| compound | symmetry | system | theory | m_e* (G0W0, lightest direction) [m_0] | largest principal electron effective mass (G₀W₀) [m_0] | assured G0W0 electron DOS effective mass [m_0] | n-type Fermi surface complexity factor N_v*K* from G0W0 | assured electron Fermi-surface complexity factor N_v*K* at the G₀W₀ level |
|---|---|---|---|---|---|---|---|---|
| MgZr2SnSe6 | R3 | start: r²SCAN, carriers: electrons | G₀W₀@r2SCAN | 1.03 | 1.60 | 3.15 | 4.4 | 4.4 |
| Zn3Be2S5 | Cm | start: r²SCAN, carriers: electrons | G₀W₀@r2SCAN | 0.27 | 1.11 | 0.47 | 1.2 | 1.2 |
| ordered Rb0.5Na0.5NbSe2 | P-3m1 | start: r²SCAN, carriers: electrons | G₀W₀@r2SCAN | 0.57 | 1.33 | 2.90 | 8.1 | 6.9 |
| Al4As2S3 | Cmc21 | start: r²SCAN, carriers: electrons | G₀W₀@r2SCAN | 0.29 | 1.37 | 1.19 | 7.5 | 3.3 |
| TlYSe4 | I4/mcm | start: r²SCAN, carriers: electrons | G₀W₀@r2SCAN | 0.31 | 1.32 | 1.61 | 7.5 | 7.5 |
| TiSn3O8 | Pc | start: r²SCAN, carriers: electrons | G₀W₀@r2SCAN | 0.23 | 5.32 | 0.49 | 1.5 | 1.5 |
| TlScZr2Se6 | R-3 | start: r²SCAN, carriers: electrons | G₀W₀@r2SCAN | 0.49 | 1.22 | 1.67 | 4.5 | 4.5 |
| In2SiSe | I-42d | start: r²SCAN, carriers: electrons | G₀W₀@r2SCAN | 0.07 | 0.08 | 0.07 | 0.9 | 0.9 |